First-principles data

Task: estimate the DFT (r2SCAN) result for monoclinic NdSO$_{4}$Cl in P2$_{1}$/c, monoclinic.
Answer: enthalpy of formation -2.4 eV/atom

Q: What does r²SCAN+U give for CrSnO2 in P63/mmc?
A: The enthalpy of formation is -1.8 eV/atom.

Task: estimate the DFT (r2SCAN) result for cubic InRhRuHf in F$\bar{4}$3m, cubic.
Answer: enthalpy of formation -0.7 eV/atom

Task: estimate the DFT (r2SCAN) result for tetragonal Ga$_{2}$Rh$_{9}$W in P4/mmm, tetragonal.
Answer: enthalpy of formation -0.3 eV/atom

Task: estimate the r²SCAN+rVV10 result for InS in C2/m.
Answer: enthalpy of formation -0.7 eV/atom
In experiments on InS (Pnnm), the formation enthalpy is -0.7157 eV/atom (298.15 K).

Q: What does DFT (r2SCAN) give for NiPdCuAl in I-4m2?
A: The enthalpy of formation is -0.5 eV/atom.

Task: estimate the DFT (r2SCAN) result for Mo4Ni2C in Fd-3m.
Answer: enthalpy of formation -0.1 eV/atom

Task: estimate the DFT (r2SCAN) result for tetragonal AgTaSc$_{2}$ in P4/mmm, tetragonal.
Answer: enthalpy of formation 0.0 eV/atom